Calculated properties

PBEsol on r²SCAN geometries predicts that Sb substituted at the Cu position in non-crystalline Cu50Zr50 (mean over sites) (remark: not checked against measurements; a learned potential made the glass; only 2 sites gave a value; sites were chosen for an easy hop of the host's atom) has an attractive interaction energy with a neighbouring Cu vacancy (negative if repulsive) of 0.41 eV.